Formula; Case; Functional; Remark; Reaction energy (each species adsorbed separately) [eV]
Rh(100): cyclo[CCHCH(O)CHCH]* → cyclo[CCCHCH(O)CH]* + H*; -; rev-vdW-DF2; not checked against measurements; 0.12
reaction N2H4* → 2 NH2* on Ir(211) precovered with 1.6 (MeCp) per nm²; A = 1.82 nm²; RPBE//rev-vdW-DF2; not checked against measurements; -2.53